Simulation summary

Formula  Symmetry  Method  Remark  Result
CrP4  P21/c  r2SCAN+rVV10  -  maximum on-site magnetic moment 2.31 μB; volume magnetization μ_0M 0.34 T; abs(P(E_F)) 24 %; energy of the lowest non-ferromagnetic order relative to the ferromagnetic state 7.8 meV per magnetic atom
IrV2O7  #5  r2SCAN+rVV10  -  maximum on-site magnetic moment 0.29 μB; volume magnetization μ_0M 0.05 T; abs(P(E_F)) 18 %; energy of the lowest non-ferromagnetic order relative to the ferromagnetic state 5 meV per magnetic atom
MgAlVO4  #74  r2SCAN  the magnetic order is undecided  maximum on-site magnetic moment 1.52 μB; volume magnetization μ_0M 0.00 T; energy of the lowest non-ferromagnetic order relative to the ferromagnetic state -1 meV per magnetic atom
MgMnO2  #166  r2SCAN  -  maximum on-site magnetic moment 4.17 μB; volume magnetization μ_0M 0.00 T; energy of the lowest non-ferromagnetic order relative to the ferromagnetic state -65 meV per magnetic atom